Simulation summary

Interstitial O in Mo3Al [Pm-3n] (another low site, O next to 1 Al and 2 Mo, 1.41 Å from the nearest ideal Al site) was studied in r²SCAN (remark: not checked against measurements), where its energy relative to the most stable r2SCAN site (O with 1 Al and 3 Mo neighbors) excluding zero-point energy equals 0.12 eV.
TiH* -> Ti* + H* on TiN(100) terminated by both N and Ti was studied in rev-vdW-DF2, where its Ti-H bond length in the transition state (breaking bond) equals 4.01 Å, its TS imaginary mode frequency with a frozen slab (absolute value) equals 80 cm-1, its net Bader charge on the adsorbate in the activated complex equals 0.08 e and its change in forward activation energy on including zero-point energy equals -0.03 eV.
Within r2SCAN-D4/SMD//B3LYP-D4 with no outer waters, [Bi(H2O)8]³⁺ + C3H4N2 ⇌ [Bi(C3H4N2)(H2O)7]³⁺ + H2O in water (ligand, in any protonation state: imidazole) (remark: the same calculation in ωB97M-V/SMD missed its lab check; the method's mean absolute error on like measurements is 8.8 log units) is found to have a base-10 logarithm of the binding constant K at 25 °C of 3.0.
Within r2SCAN+rVV10, the reaction APTES → C9H22NO3Si* + H* (by N-H scission; APTES = (3-aminopropyl)triethoxysilane) on amorphous HfO2 film surface with an areal OH density of 6.7/nm² (lateral cell area: 1.19 nm²) (remark: this method missed its lab check on barriers; a higher saddle may lie on the way; an unconfirmed saddle; one patch of a glass that a learned potential made) is found to have an Ea from the adsorbed state of 1.24 eV and a TS energy relative to separated reactants of -0.85 eV.
free-standing monolayer h-BN hosting O at one B site beside one missing N atom was studied in HSE06 (remark: the same atoms are lower as another defect; not checked against measurements), where its formation energy when neutral (from O2 gas, α-B and N2 gas) equals 9.51 eV.
An In atom (bonded to 6 O; 3.93 Å from the defect) at an O vacancy holding one H (charge +1; as H on metal; the missing O was bonded to 3 In and 1 Zn; nearest metals Zn at 1.9 Å, In at 2.2 Å, In at 2.3 Å, In at 2.7 Å and Zn at 3.6 Å) in amorphous In-Ga-Zn-O (In:Ga:Zn = 1:1:2) was studied in r²SCAN (remark: not checked against measurements; a learned potential made the glass; includes a lasting rearrangement of the glass; without the cell's charged background, about 0.2 eV higher per unit of positive charge; with the core hole its sign may differ), where its initial-state In 1s core-level shift (CLS) from the mean In binding energy in the defect-free film equals -0.07 eV and its change in the atom's initial-state In 1s binding energy on introducing the defect equals 0.21 eV.
Within HISS, a Si dangling bond (backed by two N and one O) near the interface of SiO2 on Si3N4 (distance from interface 2 into the amorphous Si3N4: 0.7 Å) (remark: one site in one model; the same calculation in HSE06 missed its lab check) is found to have a (0/-1) charge transition level above the a-Si3N4 VBM of 3.03 eV.
B_{Al}–N_{i} in w-AlN (most stable geometry for each charge state) was studied in HSE06 (remark: the spin is unsure; not checked against measurements), where its CTL (+1/0) referenced to the valence band edge, cell volume changed hydrostatically by -1.5% equals 1.581 eV, its CTL (+1/0) referenced to the valence band edge, cell volume changed hydrostatically by +1.5% equals 1.624 eV, its ε(+1/0) − E_VBM at -2% biaxial (001) strain equals 1.710 eV, its ε(+1/0) − E_VBM at +2% biaxial (001) strain equals 1.445 eV, its CTL (+1/0) from the valence band edge at -1% strain, [100] uniaxial loading, most favourable orientation equals 1.621 eV and its CTL (+1/0) from the valence band edge at +1% strain, [100] uniaxial loading, most favourable orientation equals 1.569 eV.
Within rev-vdW-DF2, SiMe3(NMe2) adsorbed on bare Rh(111) (coverage 1.01 per nm², intact) (remark: the same calculation in r2SCAN+rVV10 missed its lab check) is found to have a binding energy to the surface (negative if bound) of -1.21 eV.
A vacancy of Hf in HfSiO4 [I41/amd] (charge +1, spin 1/2, about C1 symmetry, nucleus: O with 1 Si at 1.70 Å and 1 Hf at 2.34 Å, with the most spin) was studied in HSE06 (remark: the state is in doubt), where its ¹⁷O isotropic hyperfine coupling constant equals -42.6 MHz, its A_dip(¹⁷O) (A∥ = A_iso + 2A_dip) equals -130 MHz, its ¹⁷O CQ equals -14.4 MHz, its η_EFG equals 0.33, its net spin within the atom's Voronoi cell equals 0.876 electrons and its l = 0 projected spin population in the atom's PAW sphere equals 0.012 electrons.
The reaction OH* + pyrrole → NC4H4* + H2O on methyl-functionalized amorphous SiO2 (model of SiOCH) with 2.8 Si-CH3/nm² and 1.4 OH/nm² (1.45 nm² supercell, gas pressure 10 Pa) was studied in transition-state theory on ωB97M-V//r2SCAN+rVV10 (remark: r2SCAN+rVV10 missed its lab check on sticking probabilities; one patch of a glass that a learned potential made; the slab may have a lower form), where its log10(net TOF / s⁻¹) at 150 °C, without competing reactions equals -16.2, its log10(net TOF / s⁻¹) at 250 °C, without competing reactions equals -13.2, its log10(net TOF / s⁻¹) at 350 °C, without competing reactions equals -11.1 and its log10(net TOF / s⁻¹) at 450 °C, without competing reactions equals -9.5.
Within r²SCAN, an In atom (bonded to 5 O and 1 H; to 5 O without the defect; 2.13 Å from the defect) at an O vacancy holding two H (charge 0; as two H on metals; the missing O was bonded to 1 In and 2 Ga; nearest metals Ga at 1.9 Å, Ga at 2.0 Å, In at 2.2 Å, In at 3.2 Å and Ga at 3.2 Å) in amorphous In-Ga-O with In:Ga = 1:1 (remark: not checked against measurements; a learned potential made the glass; with the core hole its sign may differ) is found to have an initial-state In 1s core-level shift (CLS) from the mean In binding energy in the defect-free film of 0.60 eV and a change in the atom's initial-state In 1s binding energy on introducing the defect of -0.01 eV.